Calculated properties

With DFT-PBEsol, we obtain for wolframite-type indium orthovanadate in P2/c, monoclinic (biaxially strained by +2% in the (100) plane, cell otherwise fixed) a calculated band gap of 1.5 eV.
With DFT-PBEsol, we obtain for AuAg$_3$Ti$_3$ in Cmmm, orthorhombic (biaxially strained by -2.4% in the (010) plane, cell otherwise fixed) a net spin moment of 0.1 μB/atom.
Calculations on Co5Ni in Cmmm (-0.8% uniaxial strain along [100]) with DFT-r2SCAN yield an atomic volume of 11 Å3/atom.
Calculations on CdK$_2$Cl$_4$ in C2/m, monoclinic with MS1 yield an electron band mass of 0.50 m_e.
With HISS, we obtain for γ-tungstic oxide (shear strain of +3% between the [010] and [001] directions) an electron band mass of 0.43 m_e. Measurements on unstrained WO3 (P21/c) find an electron mass of 0.9 m_e (298 K, approximate value).
Calculations on C$_{10}$H$_8$Cl$_2$F$_2$N$_2$Pt in P$\bar{1}$, triclinic (under 1 GPa) with rVV10 yield an electron band mass of 1.93 m_e.
With DFT-r2SCAN, we obtain for CrNb$_2$Si$_6$ in C222, orthorhombic a D(E) averaged from about 0.2 eV below to about 0.2 eV above E$_F$ of 0.374 states/eV per atom.
Calculations on titanium nitride bromide in R$\bar{3}$m, rhombohedral (+0.75% equibiaxial strain in (0001)) with HSE12 yield a calculated band gap of 1.8 eV.
Calculations on Sn$_4$Cu$_2$NbZr in Cm, monoclinic with DFT-r2SCAN yield a calculated band gap of 0.0 eV.
Calculations on Ni$_3$Pt$_2$CoSi$_6$ in P4mm, tetragonal with MACE-MPA-0 (machine-learned potential) yield an arithmetic mean of the Voigt and Reuss shear moduli of 71.83 GPa, a Young's modulus (Voigt–Reuss–Hill average) of 191.7 GPa, a second-order elastic constant C$_{11}$ of 223.6 GPa, a second-order elastic constant C$_{12}$ of 169.2 GPa, a second-order elastic constant C$_{13}$ of 142.7 GPa and a second-order elastic constant C$_{33}$ of 426.9 GPa.
Calculations on ordered Hf$_{0.5}$Ti$_{0.5}$Se$_2$ in C2, monoclinic with optB88-vdW (remark: doubtful: it includes the strain energy of another functional's geometry) yield an energy relative to the C2/m ordering of -0.817 meV per atom.
With DFT-PBEsol, we obtain for AgPd$_2$ in I4/mmm, tetragonal a Θ$_D$ (elastic) of 296.8 K.
Calculations on Al$_4$Ni$_2$CoZr in P4/mmm, tetragonal with LAK yield a D(E) averaged from about 0.2 eV below to about 0.2 eV above E$_F$ of 0.453 states/eV per atom.
With MACE-MPA-0+D3(BJ) (machine-learned potential), we obtain for ordered TlOCl$_{0.5}$Br$_{0.5}$ in Pmm2, orthorhombic a min. optical phonon freq. at Γ (imag. as negative) of 49.20 1/cm.
With r2SCAN+SOC, we obtain for SnHf$_2$ in I4/mmm, tetragonal (-1.5% equibiaxial strain in (001)) (remark: doubtful: the average over energy may be far from the value at the Fermi level itself, and can even change the other way) a D(E) averaged from about 0.2 eV below to about 0.2 eV above E$_F$ of 0.517 states/eV per atom.
Calculations on Mg$_5$ZnSe$_4$Te$_2$ in P3m1, trigonal with PET-OMat-S (machine-learned potential) yield a ΔE$_f$ of -1.0 eV/atom.